According to DFT-r2SCAN, a neutral missing Te atom (site 2 of 3) in As₂Te₃ in C2/m, #12 (in the arsenic-rich limit, using a cell of 30 atoms) (remark: doubtful: it includes the strain energy of another functional's geometry) has an energy of formation of 0.88 eV.
According to DFT-r2SCAN, the (11-20) surface plane of Zn₄MnSe₅ in R3m, #160 (d_slab = 4.1 Å) has a magnetic moment per atom of 0.50 Bohr magnetons per atom.
According to DFT-HSE06, a free-standing 2D crystal of BiSbSe₃ in R3m, #160 (3-layer) (remark: doubtful) has a conduction band minimum below the vacuum level of 5.09 eV.
At the DFT-PBEsol level, Si-site In (site 1 of 5) in ordered WGe₀.₂₅Si₁.₇₅ in Amm2, #38 (substitution level 1/21) shows a density of states N(E) averaged over approximately EF ± 0.4 eV of 0.193 states/eV per atom.